First-principles data

At the r2SCAN level, Al9Mn2Ca (space group P6/mmm) (remark: metallic, and in good metals electrons carry most of the heat) shows a B/G of 1.23, a longitudinal sound velocity vL of 6.98 km/s, a transverse wave speed cT of 4.36 km/s, an average acoustic velocity of 4.80 km/s, a Debye temperature θD of 562 K and a κph,min of 1.3 W m-1 K-1. According to HSE06, Zr2NiS4 (space group Cm) has a theoretical band gap of 0.75 eV.